According to LDA, tetragonal hafnium orthosilicate(110) [I4<sub>1</sub>/amd] (thickness t = 9.3 Å) has an electron affinity (EA) of 3.82 eV. According to r²SCAN, an isolated sheet of Cu<sub>2</sub>SnCl<sub>6</sub> has an electron affinity (EA) of 5.03 eV. At the HISS level, monoclinic Ba<sub>2</sub>MgO<sub>3</sub>(001) [C2/c] (thickness t = 18.7 Å) shows an electron affinity (EA) of 1.01 eV. At the HSE06+D3 level, a sheet of HRhS2 [Pmn21] (1 layer) shows an electron affinity (EA) of 4.44 eV. At the r²SCAN level, orthorhombic CdHgSSe(100) [Pmn2<sub>1</sub>] (thickness t = 10.6 Å) shows an electron affinity (EA) of 4.56 eV. At the r²SCAN level, cubic barium silicofluoride(110) [Fm-3m] (thickness t = 15.1 Å) shows an electron affinity (EA) of 1.70 eV. At the HSE06 level, the (110) surface of TlPS3 [Immm] (5.1 Å film) shows an electron affinity (EA) of 3.29 eV. At the HSE06 level, rhombohedral InGa<sub>4</sub>PSb<sub>4</sub>(11-20) [R3m] (thickness t = 6.4 Å) shows an electron affinity (EA) of 4.43 eV. At the GGA-PBEsol level, trigonal Hf<sub>2</sub>ZrSiC<sub>4</sub>(11-20) [P3m1] (thickness t = 5.2 Å) shows an electron affinity (EA) of 3.16 eV. At the GGA-PBEsol level, a film with its surfaces parallel to the (11-20) planes of Rb<sub>2</sub>YScS<sub>4</sub> (~8 Å thick, outermost Rb replaced by K) shows an electron affinity (EA) of 2.48 eV. According to r²SCAN, trigonal tristrontium dibismuthide(11-20) [P-3m1] (thickness t = 8.4 Å) has an electron affinity (EA) of 2.97 eV. At the HSE06+D3 level, an isolated sheet of monoclinic ScSb<sub>5</sub>Se<sub>6</sub>Te<sub>3</sub> [Cm] (layer number N = 1) (remark: doubtful) shows an electron affinity (EA) of 3.70 eV.